formula	symmetry	functional	enthalpy of formation [eV/atom]
RbCrOsO6	P312	DFT-r2SCAN	-1.59